DFT results

When gallium nitride (+2.4% biaxial strain in the (10-10) plane) is calculated with HSE06@PBE, the calculated band gap Eg is 2.48 eV. Experimentally, unstrained GaN (P63mc) has a band gap of 3.39 eV (300 K).
When PbLi₂Si in P6₃/mmc (at 2 GPa) is calculated with PW91, the atomic volume is 21.6 Å³/atom.